First-principles data

Q: What does r2SCAN+rVV10 give for triclinic C<sub>9</sub>H<sub>7</sub>BrCuN<sub>3</sub>O<sub>2</sub>(1 1 1) surface [P-1] (outermost layer OH<sub>2</sub> (out of C<sub>4</sub>O<sub>2</sub>H<sub>4</sub>), subsurface C<sub>4</sub>OH<sub>2</sub> (out of C<sub>4</sub>O<sub>2</sub>H<sub>4</sub>) and CuC<sub>4</sub>N<sub>2</sub>H)?
A: The tensile surface stress averaged over directions is 0.2 N/m.

Q: What does HSE06 give for the (110) surface of Mn2In2O7 [Fd-3m] (ending in half a plane of MnIn over 2 O, from the bulk band edges)?
A: The ionization potential is 6.8 eV.